When the etch step *OH + *OH → *O + H2O(g) (H2O forming from OH and a neighbouring OH; once the site has reacted with 2 HF) on bare hexagonal La$_{2}$O$_{3}$(0001) (lateral cell size: 1.20 nm²) is calculated with r2SCAN+rVV10 (remark: other bonds change too; the initial surface may have a lower form; the saddle covers only a later part of the step), the ΔZPE‡ is -0.08 eV.